Computed values

r2SCAN meta-GGA gives UPaS$_4$ (No. 141) a number of 6d electrons per protactinium atom in filled states of 2.5, a number of 5f electrons per protactinium atom in filled states of 1.7, a centroid of the occupied Pa 5f PDOS (E$_F$ = 0) of -2.26 eV, a number of 6d electrons per uranium atom in filled states of 2.1, a number of 5f electrons per uranium atom in filled states of 3.1 and a centroid of the occupied U 5f PDOS (E$_F$ = 0) of -0.56 eV.
r2SCAN meta-GGA predicts that Co2TaAl (Fm-3m) has a number of 3d electrons per cobalt atom in filled states of 7.9, a centroid of the occupied Co 3d PDOS (E$_F$ = 0) of -2.35 eV, a number of 5d electrons per tantalum atom in filled states of 4.1, a centroid of the occupied Ta 5d PDOS (E$_F$ = 0) of -3.14 eV, a number of 3p electrons per aluminum atom in filled states of 2.6 and a centroid of the occupied Al 3p PDOS (E$_F$ = 0) of -3.66 eV.
r2SCAN meta-GGA gives BaNaP$_3$O$_6$N$_3$H$_3$ (No. 12) a number of 5p electrons per barium atom in filled states of 5.9, an occupied Ba 5p band center relative to the valence band maximum of -10.52 eV, a number of 3p electrons per phosphorus atom in filled states of 1.2, an occupied P 3p band center relative to the valence band maximum of -5.82 eV, a number of 2p electrons per oxygen atom in filled states of 5.1 and an occupied O 2p band center relative to the valence band maximum of -2.73 eV.
r2SCAN meta-GGA predicts that Ag3Cr2TiSe6 (C2/m) has a number of 4d electrons per silver atom in filled states of 9.8, a centroid of the occupied Ag 4d PDOS (E$_F$ = 0) of -4.60 eV, a number of 3d electrons per chromium atom in filled states of 4.7, a centroid of the occupied Cr 3d PDOS (E$_F$ = 0) of -2.85 eV, a number of 3d electrons per titanium atom in filled states of 2.6 and a centroid of the occupied Ti 3d PDOS (E$_F$ = 0) of -2.45 eV.